Mg6SSe5 in C2/m
functional: PET-OMAD-S (machine-learned potential)
remark: without LO-TO splitting
top zone-centre optical mode: 326 cm-1

YIn₄N₅ in I4̄m2
functional: vdW-DF
ΔH_f: -0.39 eV/atom

Li₄AuBr₅ in R3m
functional: vdW-DF-cx
effective mass of electrons: 0.44 m_0

SrLiSb in P6̄m2
functional: PBEsol
ΔH_f: -0.88 eV/atom

KLaO2 in P63/mmc
functional: LDA
remark: doubtful
directional harmonic mean hole mass ⟨1/m_h*⟩⁻¹: 1.748 m_0

Sc₂BAlN₄ in P3m1
functional: r²SCANh
calculated bandgap energy: 3.58 eV

WRu₃ in Pmm2
functional: WC
remark: doubtful: it includes the strain energy of another functional's geometry
ΔH_f: -0.03 eV/atom

SnSi7 in P-4m2, +1% biaxial strain in the (001) plane, other dimensions held
functional: r2SCAN
E(ε) − E(0): 2.727 meV per atom
average in-plane stress (tensile positive): 1.975 GPa

Ca₄PoTe₃ in Pm3̄m
functional: PBEsol
static relative permittivity: 12.8

Tl₂InH₃F₆ in C2/m
functional: r2SCAN
one-third of the trace of the high-frequency dielectric tensor: 2.514
static refractive index n(0) averaged over directions: 1.586

InCuSnS₃ in P2₁/m
functional: PBEsol
mean atomic volume: 19.9 Å³/atom

MgPtIn in I4mm
functional: LDA
calculated bandgap energy: 0.00 eV